Simulation summary

With a collision-limit estimate on ωB97M(2)//PBE0-D3(BJ), we obtain for the gas-phase reaction CuCp(PMe3) → CuCp + PMe3 (remark: not checked against measurements) a log10 of an upper bound on the high-pressure rate constant in s⁻¹ at 200 °C of -8.2, a log10 of an upper bound on the high-pressure rate constant in s⁻¹ at 300 °C of -3.5 and a log10 of an upper bound on the high-pressure rate constant in s⁻¹ at 400 °C of -0.2.
Calculations on an In atom (with a share of the trapped electrons; neighbours O at 2.07, 2.08 and 2.16 Å; nearest metal In at 3.05 Å; 1.76 Å from the defect) at an O vacancy (charge 0; the missing O was bonded to 4 In; nearest metals In at 1.8 Å, In at 2.2 Å, In at 2.9 Å, In at 3.0 Å and In at 3.1 Å) in amorphous In2O3 with HSE06 ΔSCF on r2SCAN geometries (remark: not checked against measurements; a learned potential made the glass; it may ionize in a larger cell; includes a lasting rearrangement of the glass) yield an In 3d BE shift vs. mean In BE of the defect-free film of -0.98 eV.
Calculations on SiI2CH2CHCH2 adsorbed on Si-terminated CoSi2(111) with rev-vdW-DF2 yield a nearest surface Co distance from adsorbate C of 2.08 angstrom, a nearest surface Si distance from adsorbate C of 2.17 angstrom, a nearest surface Co distance from adsorbate Si of 2.27 angstrom, a shortest bond from adsorbate Si to surface Si of 2.77 angstrom, a longest C–C bond in the adsorbed species of 1.52 angstrom and a d_C–Si of the adsorbed species of 1.92 angstrom.
Calculations on tricarbonyl(trimethylenemethane)ruthenium adsorbed on a full inhibitor layer of methanethiol (bound by MeSH → CH3S* + ½ H2; 6.1 per nm²) on bare Cu(111) slab (1.48 nm² supercell) with optB88-vdW//r2SCAN+rVV10 (remark: not checked against measurements) yield an energy change on adsorption of the intact molecule (negative if bound) of -0.68 eV.
Calculations on an antiparallel bilayer of BN sliding from Ab Ba to Ab Cb stacking (bottom-up stacking notation, uppercase anions) with optB86b-vdW (remark: not checked against measurements; sensitive to the choice of valence shells) yield an interlayer binding energy (in Ab Ba stacking) of 23.96 meV/Å², a sliding barrier (out of Ab Ba stacking) of 5.61 meV per unit cell, a sliding barrier per area (out of Ab Ba stacking) of 1.028 meV/Å², a sliding barrier (out of Ab Cb stacking) of 1.81 meV per unit cell and a peak interlayer shear stress (out of Ab Ba stacking) of 301 MPa.
Calculations on the etch step CHF3(g) → CHF2 (on 1 Mg and 1 O) + F (on 1 Mg) (CHF3 breaking its C-F bond) on bare MgO(100) (1.41 nm² cell) with transition-state theory on rev-vdW-DF2//r2SCAN+rVV10 (remark: not checked against measurements) yield a log10 of the reaction rate per free site in s⁻¹ from the gas phase at 1 Torr and 25 °C of -33.3, a log10 of the reaction rate per free site in s⁻¹ from the gas phase at 1 Torr and 250 °C of -18.1, a log10 of the reaction rate per free site in s⁻¹ from the gas phase at 1 Torr and 600 °C of -9.9, a log base 10 of the per-second reaction rate constant of the adsorbed species at 25 °C of -25.9, a log base 10 of the per-second reaction rate constant of the adsorbed species at 250 °C of -9.4 and a log base 10 of the per-second reaction rate constant of the adsorbed species at 600 °C of -0.6.
With r2SCAN-D4//PBE0-D3(BJ), we obtain for the gas-phase reaction Ba(dmap)2 + H2O → Ba(OH)(dmap) + Hdmap (dmap: 1-dimethylamino-2-propoxo) (remark: not checked against measurements; the saddle lies below the separated products; the reactants first form a complex; the barrier from the reactants' complex may be much higher) a single-step enthalpy barrier at 298 K from separated reactants of -77.2 kJ/mol.
Calculations on the gas-phase DEA reaction CH2FCl + e⁻ → CHFCl⁻ + H with CCSD(T)//ωB97X-D3(BJ) (remark: not checked against measurements) yield a thermodynamic threshold energy at 0 K of 3.06 eV.
Calculations on SrHfO3 (perovskite, 8 f.u.) with Ta-for-Hf substitution (×2) and Sr vacancy (×1) (lowest-energy configuration found, zero stress, space group P1, pseudocubic axes a ≤ b ≤ c, single-domain response at 0 K and constant strain) with DFT-PBEsol (remark: the same calculation in r2SCAN+rVV10 missed its lab check; the cell is polar, so this may be a frozen ferroelectric's response) yield a minimum principal static relative permittivity of 32.8, a median eigenvalue of the static permittivity tensor εs of 37.8 and a largest principal static dielectric constant of 41.9.
Calculations on a surface Hf atom (bonded to 6 O, and to Cl of the adsorbate; 1.9 Å below the adsorbate-free surface's top heavy atom) beside intact adsorbed Cl2 on surface-hydroxylated m-HfO2(-111) (2.3 OH_t and 2.3 OH_br per nm²) (adsorption density 0.76 nm⁻²) with r2SCAN ΔSCF on r2SCAN+rVV10 geometries (remark: its lab check passed, but had no case like this; its calibration, in a metal, may not carry over; less sure for a transition metal in a compound) yield a Hf 4f7/2 core ionization energy (relative to the vacuum level of the surface with no adsorbate, calibrated using one experimental peak) of 21.52 eV.
With DFT-HSE06, we obtain for substitutional N on the O site in amorphous Ga-Zn-O (Ga:Zn = 1:1) (O site with bonds to Ga (1.84, 1.89 Å) and Zn (1.91 Å) before defect formation, εF at the CBM, μ = ½E(N2) and ½E(O2)) (remark: a learned potential made the glass; not checked against measurements, and a related check on crystals missed; one site in one model) a formation energy in charge state +1 of 5.82 eV and a formation energy in charge state -1 of 3.16 eV.
With scalar-relativistic r2SCAN, we obtain for a free pair of neutral magnesium and rubidium atoms (lowest state identified, atoms colliding head-on, vs. initial relative kinetic energy) (remark: not checked against measurements) a turning-point distance for a collision energy of 1 eV of 2.716 angstrom, a turning-point distance for a collision energy of 3 eV of 2.197 angstrom, a turning-point distance for a collision energy of 10 eV of 1.696 angstrom, a turning-point distance for a collision energy of 30 eV of 1.343 angstrom, a turning-point distance for a collision energy of 100 eV of 0.984 angstrom and a turning-point distance for a collision energy of 300 eV of 0.714 angstrom.
Calculations on gaseous C2F5Br⁻ (doublet, anion of: bromopentafluoroethane) with ωB97X-D3(BJ) yield a zero-point energy correction of 0.662 eV, a harmonic wavenumber of the lowest-frequency vibration of 50 cm^-1 and a highest vibrational frequency in the harmonic approximation of 1346 cm^-1.
With r2SCAN + spin-orbit coupling + Boltzmann transport with a constant relaxation time, we obtain for LuCuSb2 (P4/nmm) (r2SCAN structure) (remark: the same calculation in r2SCAN missed its lab check on Hall coefficients for a constant mean free path; the mean Hall coefficient's sign depends on the scattering that is assumed; so anisotropic that a polycrystal's value can lie far from the mean) an ordinary RH at 295 K (H ∥ a, low-field limit, negative if electron-like) of -8.43 ×10⁻¹⁰ m³/C, a low-field ordinary Hall coefficient RH at 295 K for B ∥ c of 0.515 ×10⁻¹⁰ m³/C and a direction-averaged initial slope dρ_H/dB of the ordinary Hall resistivity at 295 K (negative if electron-like) of -5.45 ×10⁻¹⁰ m³/C.
Calculations on a C atom (in C16H41N4Nb; bonded to 2 H, N and C; C-N 1.50 Å, C-C 1.51 Å) of reacted Nb(NtBu)(NEt2)3 (turned into C16H41N4Nb (with H2 from the slab, on O)) on α-cristobalite SiO2(101) with 4.9 single silanols per nm² (coverage 0.61 per nm²) with r2SCAN on r2SCAN+rVV10 geometries (remark: other products may be lower) yield a net Bader charge of the carbon atom in the ground state of 0.32 e, a Bader charge on C in the core-hole state, including the charge of the hole of -0.80 e and a Bader electrons gained by the adsorbate upon core-hole creation (overestimates the charge transfer) of 0.08.
Calculations on silicon interstitial in amorphous Ta36Si14N50 (inserted into the largest voids, then relaxed, average over sites) with PBEsol on r2SCAN geometries (remark: not checked against measurements; a learned potential made the glass; the glass settled further at some sites) yield a formation energy with μ_Si = E(bulk Si) of 0.23 eV.
Calculations on the complexation reaction [TiF4(H2O)2] + F⁻ ⇌ [TiF5(H2O)]⁻ + H2O in aqueous solution with r2SCAN-D4/SMD//B3LYP-D4 with 12 explicit outer waters (remark: the same calculation in ωB97M-V/SMD missed its lab check; the method's mean absolute error on like measurements is 1.9 log units) yield a base-10 logarithm of the binding constant K at 25 °C of 6.0.
With HISS, we obtain for Ir at an interstitial site (Ir_{i}) in wurtzite GaN (M_tot = 0 μ_B at q = +1, M_tot = 1 μ_B at q = 0) (remark: a lower electronic state was found; such barriers missed their lab check, and real ones can be far lower) a classical thermal barrier for hole capture from the 1D configuration-coordinate model, starting charge state 0 of 1.32 eV and a nonradiative hole capture barrier in the Marcus approximation, charge state 0 before capture of 0.39 eV.
Calculations on C15 MgCu2 (crystal structure from r2SCAN) with DFT-HSE06 yield a mean Fermi velocity vF of 12.1 ×10⁵ m/s.
Calculations on the gas-phase dissociation NOI → NI + O with PBE0-D3(BJ)//ωB97X-D3(BJ) (remark: not checked against measurements) yield a BDE at 0 K of 5.42 eV.
With HSE06-D3(BJ)//r2SCAN+rVV10, we obtain for bis(ethylcyclopentadienyl)ruthenium adsorbed on a full inhibitor layer of butylamine (bound by BuNH2 → C4H11N*; 1.7 per nm²), less one molecule per cell, on non-crystalline Si3N4 with 4.3 surface NH2 and 4.3 surface NH per square nanometer (1.16 nm² supercell) (remark: not checked against measurements; one patch of a glass that a learned potential made; the slab has a lower form) an energy change on adsorption of the intact molecule (negative if bound) of -1.13 eV.
Calculations on the gas-phase formation of Y(SiH3)Cl2 and SiH3Cl from YCl3 and Si2H6 by silylation with CCSD(T)//ωB97X-D3(BJ) (remark: not checked against measurements; the saddle lies below the separated products; its basis overbinds saddles with such heavy atoms, so the barrier is probably too low) yield a H(TS) − H(separated reactants) at 298 K on the singlet (S = 0) surface of 102.0 kJ/mol.
Calculations on an In atom (with a share of the trapped electrons; neighbours O at 2.06, 2.13 and 2.32 Å; nearest metal In at 2.83 Å; 2.84 Å from the defect) at interstitial H (charge -1; as a hydroxyl; nearest metals Ga at 2.4 Å, Zn at 2.4 Å, Ga at 2.6 Å, In at 2.8 Å and Zn at 2.9 Å) in amorphous mixed oxide of indium, gallium and zinc in the atomic proportions 2:2:1 with LAK ΔSCF on r2SCAN geometries (remark: not checked against measurements; a learned potential made the glass; it may ionize in a larger cell; metals trap two of the electrons, and in HSE06 such forms are almost never as stable as charge +1; without the cell's charged background, about 0.2 eV higher per unit of positive charge) yield an In 3d BE shift vs. mean In BE of the defect-free film of -0.59 eV.
Calculations on the reaction RuCpEt(CO)2 → Ru(C5H5)(CO)2* + Et* (RuCpEt(CO)2 = dicarbonyl(cyclopentadienyl)(ethyl)ruthenium) on Cu2O(100) with 5.6 bridging OH per nm² (a model of copper's native oxide) (1.43 nm² cell) with r2SCAN+rVV10 (remark: this method missed its lab check on barriers; the saddle covers only part of the step) yield an activation barrier from the adsorbed state of 1.22 eV and an apparent activation energy relative to the separated reactants of 0.38 eV.
Calculations on the reaction Ni(CH3CH(CH3)NC(CH2)NCH(CH3)CH3)(iPr-amd)* → Ni(iPr-amd)* + CH3CH(CH3)NC(CH2)NCH(CH3)CH3* on Si-terminated NiSi2(111) (iPr-amd: N,N'-diisopropylacetamidinate) with harmonic transition-state theory on rev-vdW-DF2 (remark: this method missed its lab check on barriers; close to its periodic image, so may depend on the cell's size) yield a log10 of the forward rate coefficient in s⁻¹ at 200 °C of 11.2, a log10 of the forward rate coefficient in s⁻¹ at 300 °C of 11.4, a log10 of the forward rate coefficient in s⁻¹ at 400 °C of 11.6 and a base-10 logarithm of the per-site reverse rate constant in s⁻¹ at 300 °C and unit coverages of -1.6.
With PBE0-D3(BJ)//ωB97X-D3(BJ), we obtain for the electron-attachment-induced cleavage of vapor-phase RuCl2(CO)3 into neutral RuCl(CO)3 and the atomic chlorine anion (remark: not checked against measurements) a thermodynamic threshold energy at 0 K of -0.54 eV.
With r2SCAN+rVV10, we obtain for wurtzite AlN with 16.7% Sc on the cation sublattice (zero stress, one Al40Sc8N48 SQS supercell, coherent switching path through the planar layered-hexagonal structure) a transition-state volume per cation of 20.78 Å^3, an axial ratio c/a at the transition state of 1.297 and a calculated band gap Eg (at the transition state) of 2.64 eV.
With r2SCAN with HSE06 band edges, we obtain for Au on the Si site (Au_{Si}) in sinoite (Si2ON2) (at the chemical-potential limit giving the lowest formation energy, Δμ(Au) = 0 eV, Δμ(Si) = -1.69 eV (elemental references)) (remark: not converged with the cell's size; an unsure finite-size correction; not checked against measurements) a defect formation energy ΔHD,q (q = -3, EF = EV) of 18.92 eV and a defect formation energy ΔHD,q (q = -4, EF = EV) of 25.40 eV.
Calculations on a water interstitial (H2O or 2 OH) in amorphous In-Ga-Zn oxide of atomic ratio In:Ga:Zn = 3:2:1 (at a site beside a void where it rests at charge 0 as two hydroxyls, with O bonded to In at 2.19 Å, In at 2.27 Å, In at 2.38 Å, and O bonded to Ga at 1.96 Å, Ga at 2.02 Å, Fermi level at the conduction band minimum, against water vapour) with HSE06 (relaxed in HSE06) (remark: a learned potential made the glass; not checked against measurements, and a related check on crystals missed; without dispersion; one site in one model) yield a formation energy in charge state 0 of -0.22 eV.
With ωB97M-V//ωB97X-D3(BJ), we obtain for the gas-phase dissociation SnH2(OMe)2⁻ → SnH2(OMe) + OCH3⁻ (remark: not checked against measurements) a dissociation energy D_0 of 2.22 eV.
With r2SCAN on HSE06 geometries, we obtain for a substitutional In dopant next to Fe at an interstitial site (In_{Si}–Fe_{i}) in c-Si (charge +1, spin 2, about Cs symmetry, nucleus: In with 4 Si at 2.50 to 2.65 Å and 1 Fe at 2.77 Å, part of the defect, 2.77 Å from the atom with the most spin) a net unpaired spin inside the atomic Voronoi polyhedron of 0.085 electrons.
Calculations on ThCr2Si2-type BaRh2As2 (I4/mmm, #139) (crystal structure from r2SCAN) with HSE06 + Boltzmann transport with a constant relaxation time (remark: the same calculation in r2SCAN missed its lab check on Hall coefficients for a constant mean free path; the mean Hall coefficient's sign depends on the scattering that is assumed) yield an ordinary RH at 295 K (H ∥ a, low-field limit, negative if electron-like) of 0.734 ×10⁻¹⁰ m³/C, a low-field ordinary Hall coefficient RH at 295 K for B ∥ c of -0.481 ×10⁻¹⁰ m³/C and a direction-averaged initial slope dρ_H/dB of the ordinary Hall resistivity at 295 K (negative if electron-like) of 0.329 ×10⁻¹⁰ m³/C.